Calculated properties

[hybrid DFT (HSE06)] triclinic Li₄Re₄O₇SeF₁₆ [P1, No. 1]: calculated Eg^SOC = 2.19 eV
[r2SCAN's bands with HSE06's correction to the gap (with spin-orbit coupling)] Be3Te2Se [Cmc21], temperature: 300, carriers: holes, doping: 19: calculated Eg^SOC = 2.97 eV
[hybrid DFT (HSE06)] orthorhombic Li₄IrRe₃O₈F₁₆ [Pmm2, No. 25]: calculated Eg^SOC = 2.43 eV
[hybrid DFT (HSE06)] monoclinic copper mercury gallium chloride (Cu₅Hg₂Ga₅Cl₂₄) [P2, No. 3]: calculated Eg^SOC = 1.77 eV